DFT results

| crystal | space group | functional | result |
|---|---|---|---|
| V8O7F2 | P-3m1 | r2SCAN+U+rVV10 | site magnetic moment (max.) 2.19 μ_B; saturation magnetisation μ_0M_s 0.00 T |
| K2NaS3 | Amm2, no. 38 | derived from HSE06 under pressure (with r2SCAN+rVV10's cells and pressures) | absolute value of the hydrostatic deformation potential of the HSE06 band gap 0.57 eV |
| Ni6Mn3Se4S4 | R3m, no. 160 | PBE | site magnetic moment (max.) 2.43 μ_B; saturation magnetisation μ_0M_s 0.00 T; spin polarization ratio at the Fermi energy (absolute value) 0.0 %; energy by which FM order is favored over the best competing order -49 meV per magnetic atom |
| ScTi4Cl10 | P1, no. 1 | r2SCAN+U+rVV10 | enthalpy of formation -1.94 eV/atom |